| Formula | Symmetry | System | measured | Method | Remark | Result |
|---|---|---|---|---|---|---|
| strontium yttrium oxide | Cmcm, orthorhombic | spin-restricted | SrY2O4 (Pnma): density = 5.28 g/cm³ (ceramic, 298 K, bulk density of sintered sample, 98.8% dense) | r2SCAN | - | density 5.26 g/cm3; crystal binding energy relative to isolated atoms 6.65 eV per atom |
| Lu2In3P5 | P3m1, trigonal | - | - | r2SCAN+rVV10 | - | heat of formation -0.89 eV per atom |
| TiFeIrSi | F-43m | - | - | r2SCAN | - | net magnetic moment μ 0.00 μ_B/atom |
| CdGa2SnAs4 | I-42m, tetragonal | - | - | r2SCAN+rVV10 | - | density 5.54 g/cm3; energy relative to competing phases 24 meV/atom; crystal binding energy relative to isolated atoms 3.17 eV per atom |
| carbon subsulfide | Cmce, orthorhombic | - | - | diffusion Monte Carlo on cohesion (with LDA's fixed nodes) | - | E_coh (DMC) 5.05 eV per atom |
| Ni2GaAlS5 | P6_3mc, hexagonal | - | - | r2SCAN | - | average volume per atom 18.6 Å³ per atom |
| barium cuprate | P4_2/mmc, tetragonal | - | - | r2SCAN linear response | above the gap, and may be far too high | spin-wave bandwidth (linear response) 584 meV |
| VCoB4 | P6/mmm, hexagonal | - | - | r2SCAN | - | heat of formation -0.38 eV per atom |
| TlCuFe2Se2S2 | I-4m2 | - | - | r2SCAN | - | density 5.67 g/cm3; crystal binding energy relative to isolated atoms 3.73 eV per atom |
| PtWSe3 | P2_1, monoclinic | - | - | r2SCAN+rVV10 | - | density 9.16 g/cm3; energy relative to competing phases 198 meV/atom; crystal binding energy relative to isolated atoms 4.85 eV per atom; density of states at the Fermi level 0.15 per eV per atom |
| LaCr2Si2 | I4/mmm, tetragonal | double counting: fixed, bands: r2scan, kelvin: 600 | - | r2SCAN+DMFT at 600 K with a fixed double counting, paramagnetic | - | Eg (DMFT, paramagnetic) 0.0 eV; long-lived local magnetic moment (DMFT) 3.07 μB; DMFT local moment μ_loc (instantaneous) 3.45 μB |
| HfTiMn3Al | R3m, rhombohedral | - | - | r2SCAN | - | net magnetic moment μ 0.25 μ_B/atom |
| In2NbO5 | Pc | - | - | r2SCAN | - | heat of formation -2.21 eV per atom |
| RaSnF6 | F-43m, cubic | - | - | r2SCAN | - | calculated Eg 6.58 eV |
| Al2SiO5 | Pnnm | - | density = 3.2 g/cm³ (andalusite, 293 K) | r2SCAN | - | density 3.15 g/cm3; energy relative to competing phases -4 meV/atom; crystal binding energy relative to isolated atoms 6.46 eV per atom |
| Na15Zr8ClO24 | Cm, monoclinic | - | - | HSE06 | - | average volume per atom 12.9 Å³ per atom |
| AgCd2AlS4 | Cmmm | - | - | r2SCAN+rVV10 | - | heat of formation -0.75 eV per atom |
| SrAg2O2 | I41/amd | - | - | r2SCAN | - | net magnetic moment μ 0.00 μ_B/atom |
| ZnAl2SnO6 | P1 | - | - | r2SCAN+rVV10 | - | density 5.40 g/cm3; energy relative to competing phases 86 meV/atom; crystal binding energy relative to isolated atoms 5.54 eV per atom |
| Fe5OsAl2 | Immm, orthorhombic | - | - | r2SCAN with spin-orbit coupling in second variation | - | r2SCAN orbital moment on the atom with the largest magnetic moment 0.109 μB |
| Pd5As3 | C2, monoclinic | - | - | r2SCAN+rVV10 | - | net magnetic moment μ 0.00 μ_B/atom |
| Fe4Ir3Ga | P-6m2, hexagonal | - | - | r2SCAN | - | largest local moment 3.04 μB; μ_0M_s 0.64 T; modulus of the electron spin polarization P(EF) 34 %; E(lowest non-FM order) − E(FM) -122 meV per magnetic atom |
| LiPb4MnTa5S11 | P3m1, trigonal | - | - | r2SCAN+rVV10 | - | density 7.99 g/cm3; energy relative to competing phases 23 meV/atom; crystal binding energy relative to isolated atoms 5.32 eV per atom; density of states at the Fermi level 0.21 per eV per atom |
| Sr7Ru2O12 | R32, rhombohedral | - | - | HSE06 | - | calculated Eg 2.93 eV |